We ran r2SCAN+rVV10 on K2InGaTe4 [I-42m] and found that its theoretical density is 4.90 g/cm3, its energy above the lowest-energy combination of other phases is 2 meV/atom and its E_coh is 3.05 eV per atom.